F-43m InAs(110) on I-42m Cu2ZnGeS4(110) was studied in r²SCAN+rVV10, where its work of separation per unit area equals 0.79 J/m², its smallest cross-interface atomic separation equals 2.28 angstrom and its interface dipole potential step ΔV equals -0.22 eV. Within r²SCAN+rVV10, P4/nmm LaOF(100) on an Im-3m Nb(110) substrate (remark: this method missed its lab check) is found to have a high-frequency relative permittivity ε∞ of the film normal to the interface of 3.55. Within r²SCAN with HSE06 band edges, the YH2/GaN(0001) interface (remark: this method failed its lab check) is found to have a ΦBn of 0.40 eV and a ΦBp of 2.75 eV. the V2Ga5/Si(110) interface was studied in r²SCAN, where its interface energy equals 0.99 J/m². the RhGa/α-Ga2O3(0001) interface was studied in r²SCAN with HSE06 band edges (remark: this method failed its lab check), where its ΦBn equals 0.51 eV and its ΦBp equals 4.11 eV. Nb on F-terminated diamond(111) was studied in r²SCAN with HSE06 band edges (remark: this method failed its lab check), where its ΦBn equals 0.82 eV and its ΦBp equals 4.48 eV. Within r²SCAN+rVV10, Fm-3m YSe(100) on a Pm-3m VRh3(100) substrate is found to have a work of separation per unit area of 2.83 J/m², a smallest cross-interface atomic separation of 2.51 angstrom and a work function of YSe minus that of VRh3 of -2.14 eV. Within HSE06 + spin-orbit coupling, an In0.25Al0.625Ga0.125Sb/AlSb heterostructure on a (110) In0.125Ga0.875Sb substrate is found to have an electron barrier from In0.25Al0.625Ga0.125Sb into AlSb of 0.097 eV, a hole barrier from In0.25Al0.625Ga0.125Sb into AlSb of 0.275 eV, a calculated Eg(In0.25Al0.625Ga0.125Sb) of 1.166 eV and a calculated Eg(AlSb) of 1.538 eV. Within r²SCAN, largely disordered Sc on top of amorphous HfO2, with 7 interfacial O atoms per nm² (remark: a learned potential made the glass; this method failed its lab check) is found to have an EWF of 3.326 eV. Al0.6875Ga0.3125N/Al0.25Ga0.75N on AlN(0001) was studied in HSE06 + spin-orbit coupling (remark: this method failed a lab check: barrier for holes), where its hole barrier from Al0.6875Ga0.3125N into Al0.25Ga0.75N equals -0.368 eV. the 4H-SiC/amorphous Mg0.9Al0.1O0.64N0.27 interface was studied in r²SCAN with hybrid band edges (remark: a learned potential made the glass), where its hole tunneling barrier equals 1.35 eV. Within r²SCAN with HSE06 band edges, the HfRu/Cd2SeTe(001) interface (remark: this method failed its lab check) is found to have a ΦBn of -0.07 eV and a ΦBp of 1.16 eV. Within r²SCAN+rVV10 with HSE06 band edges, I4mm BaSrTi2O6(110) [perovskite (100)] on R-3m TlBiS2(01-12) is found to have a hole barrier from BaSrTi2O6 into TlBiS2 of -2.53 eV. Within r²SCAN+rVV10 with HSE06 band edges, Fm-3m NiO(100) on C2/c V2Se9(110) is found to have a hole barrier from NiO into V2Se9 of -0.93 eV and an electron barrier from V2Se9 into NiO of 2.16 eV. Within r²SCAN+rVV10, P4_2/mnm IrO2(100) on a Pnma La2TiO5(001) substrate (remark: this method failed a lab check: work of separation) is found to have a work of separation per unit area of 2.00 J/m². Within r²SCAN+rVV10, P4_2/mnm MgF2(101) on a R-3m Sr3P2O8(0001) substrate is found to have a work of separation per unit area of 0.58 J/m², a smallest cross-interface atomic separation of 2.55 angstrom and an interface dipole potential step ΔV of 0.54 eV. Within r²SCAN+rVV10, I222 Ag2BaSnS4(001) on a Fm-3m Cs2TeCl6(110) substrate is found to have a work of separation per unit area of 0.23 J/m², a smallest cross-interface atomic separation of 2.83 angstrom and an interface dipole potential step ΔV of 0.88 eV. Cu3Se2 on 3C-SiC(110) was studied in r²SCAN, where its interface energy equals 1.92 J/m². Pm-3m Ba3SnO(111) on C2/c ZrMo2O8(20-1) was studied in r²SCAN+rVV10 (remark: this method failed a lab check: work of separation), where its work of separation per unit area equals 2.31 J/m². Within r²SCAN+rVV10 with HSE06 band edges, the Fd-3m LaMg2(111)/P2_1/m V2O5(001) interface (remark: this method failed a lab check: a barrier's change between two metals on one substrate) is found to have a ΦBn of 0.24 eV and a ΦBp of 2.59 eV. Within r²SCAN with hybrid band edges, amorphous ScYO3 on monolayer WSe2 (remark: a learned potential made the glass; this method failed its lab check) is found to have an electron tunneling barrier of 2.62 eV and a hole tunneling barrier of 1.496 eV. substitutional Zr on the Ni site at the NiSi(001)/Si(001) interface (1.12 x 10^14 cm^-2) was studied in HSE (remark: another sort of site lies lower; an idealized interface; the same calculation in r2SCAN failed its lab check), where its n-type Schottky barrier ΦBn equals 0.78 eV and its hole Schottky barrier height equals 0.37 eV. Within r²SCAN+rVV10, Fm-3m Co2MnGe(111) on a F-43m BN(110) substrate is found to have a smallest cross-interface atomic separation of 1.96 angstrom and an interface dipole potential step ΔV of -1.06 eV. Pnnm FeP2(101) on Fd-3m Ge(100) was studied in r²SCAN+rVV10 with HSE06 band edges, where its hole barrier from FeP2 into Ge equals -1.16 eV and its electron barrier from Ge into FeP2 equals -0.22 eV.